Computed values

We ran GW (G₀W₀@PBE) on rock-salt PbSe (Fm-3m) and found that its computed direct gap Eg,dir is 0.588 eV. Measurements on it find a smallest direct gap of 0.29 eV (rocksalt, 300 K, direct).
We ran DFT-LDA on TaMo3S8 (Imm2) (remark: doubtful: it includes the strain energy of another functional's geometry) and found that its ΔHf is -1.11 eV atom⁻¹.
We ran DFT (PBEsol) on Al4SbAs3 (P-43m) and found that its directional harmonic mean hole mass ⟨1/mh*⟩⁻¹ is 0.197 m0.
When GaInAsN (R3m) is calculated with DFT (PBE), the electronic DOS in a window of about ±0.2 eV centered on the Fermi energy is 0.282 states/eV per atom.
We ran optB88-vdW on WMoN2 (P-3m1) (remark: without LO-TO splitting) and found that its highest optical phonon frequency at Γ is 594 cm^-1.
When RhCo3Ni4Al8 (P4/mmm) is calculated with DFT (PBE), the electronic DOS in a window of about ±0.4 eV centered on the Fermi energy is 0.506 states/eV per atom.
We ran revTPSS on W2TiRuO8 (Cm) and found that its electronic DOS in a window of about ±0.4 eV centered on the Fermi energy is 0.280 states/eV per atom.
We ran PET-OMAD-S+D3(BJ) (machine-learned potential) on MgCd2Zn3Se6 (P31m) (-1.2% uniaxial strain along [1-100]) and found that its V/N is 23.9 Å^3/atom.